Relaxed structures from a DFT study of the recoil ejection of AlCl from the surface of initially bare Al(111), then modified (added Cl: 7.3 per nm²)

They can include metastable forms, forms that only their symmetry keeps from distorting, and reference structures, such as a clean host or a free molecule. Many lattices were held, and may come from another functional. Learned potentials proposed many of the starting structures, and made any amorphous part.

A slab (60 Al and 6 Cl atoms), relaxed in r2SCAN with the first 24 atoms held:
66
Lattice="9.7696 0 0 -4.8848 8.4608 0 0 0 29" pbc="T T F"
Al 3.256 0 2
Al 8.141 0 2
Al 0.814 1.41 2
Al 5.699 1.41 2
Al -1.628 2.82 2
Al 3.256 2.82 2
Al 0.814 4.23 2
Al 5.699 4.23 2
Al -1.628 5.641 2
Al 3.256 5.641 2
Al -4.071 7.051 2
Al 0.814 7.051 2
Al 1.628 0 4.303
Al 6.513 0 4.303
Al -0.814 1.41 4.303
Al 4.071 1.41 4.303
Al 1.628 2.82 4.303
Al 6.513 2.82 4.303
Al -0.814 4.23 4.303
Al 4.071 4.23 4.303
Al -3.256 5.641 4.303
Al 1.628 5.641 4.303
Al -0.814 7.051 4.303
Al 4.071 7.051 4.303
Al 2.431 1.407 6.715
Al 7.328 1.393 6.675
Al -0.002 2.8 6.694
Al 4.855 2.803 6.684
Al 2.431 4.203 6.669
Al 7.32 4.189 6.65
Al -0.005 5.609 6.685
Al 4.871 5.626 6.662
Al -2.462 7.05 6.67
Al 2.437 7.033 6.663
Al -0.03 8.445 6.651
Al -4.88 8.46 6.704
Al 5.701 1.398 9.002
Al 5.677 4.232 9.021
Al -1.654 5.632 8.996
Al 3.257 5.602 9.007
Al 0.813 7.034 8.978
Al 5.695 7.013 9.024
Al 3.254 8.439 8.999
Al 3.235 0.041 9.102
Al 0.819 1.413 9.148
Al -1.587 2.813 9.088
Al 0.82 4.188 9.08
Al 3.229 2.826 9.173
Al 6.504 0.028 11.333
Al 6.494 2.833 11.298
Al 1.647 5.706 11.285
Al -0.773 7.037 11.294
Al 8.907 1.348 11.389
Al 4.146 1.438 11.405
Al -0.772 4.313 11.356
Al 4.071 7.05 11.415
Al -3.294 8.369 11.381
Al 4.111 4.27 11.51
Al -3.22 5.637 11.525
Cl -0.254 2.892 13.115
Cl 2.605 1.062 13.155
Cl 3.746 4.063 14.11
Cl -2.925 5.606 14.188
Cl 3.924 7.514 14.368
Al 4.845 5.702 15.051
Cl 4.889 5.484 17.123
